Calculations on Sn3Te4 (R-3m) with r2SCAN+rVV10 yield a strain ε of the layer when freed from the bulk of 0.0 %, a stacking period per layer in the parent crystal of 14.18 Å and a shortest interlayer contact of 3.97 Å.
Calculations on H migration by the interstitial mechanism in GaAs (zinc-blende, charge +1) with DFT-HSE06 yield an activation energy for 3D migration of 0.69 eV.
Calculations on a Sc2SeS(0001) slab (R3m) (top layer a half layer of Se, then Sc) with DFT-r2SCAN yield a work function Φ of 4.62 eV.
With DFT-r2SCAN, we obtain for a perovskite SmNiO3(1 2 1) slab (Pnma) (top layer 4 O, then O) (remark: 4f moments left out) a local moment on the nickel atoms nearest the surface of 0.85 μB.
Calculations on a Ge dopant on an As site in Sr3Si2As4 (C2/c) (8f (0.25, 0.2, 0.28)) with r2SCAN+rVV10 with HSE06 band edges (remark: further charges may be stable) yield a charge-state transition level (0/−1) referenced to the VBM of 0.76 eV and a charge-state transition level (0/−1) under the CBM of 0.74 eV.
With DFT-r2SCAN, we obtain for the (20-1) surface of Ca2SnO2S2 (C2/m) (ending in Ca over O) a mean in-plane tensile surface stress of -0.2 N/m.
With DFT-r2SCAN, we obtain for an Y3Ge7(0 0 1) slab (Cmmm) (top layer 4 Ge (out of 5 Ge), then Y3Ge2) a work function Φ of 4.77 eV.
Calculations on a BaFe2S3(1 0 1) slab (Pm) (top layer S, then Fe, from the bulk band edges) with DFT-r2SCAN yield an EA of 4.87 eV.
Calculations on a Ti2N2S(10-11) slab (P6_3/mmc) (top layer N, then TiNS) with DFT-r2SCAN yield a γ_surf of 1.46 J/m².
With r2SCAN+rVV10 with HSE06 band edges, we obtain for Zr on La's site in BaLaAuTeSe2 (Cmcm) (in the growth that favours it most) (remark: further charges may be stable) an E_form (E_F at midgap) of 1.10 eV.
With DFT-r2SCAN, we obtain for a random alloy of Ba0.5Ca0.5WO4 (C2/c) a ΔE_f of -2.85 eV atom⁻¹.
With DFT-r2SCAN, we obtain for a B2 HfPd(1 0 0) slab (top layer a half layer of Pd, then Hf) a γ_surf of 1.77 J/m².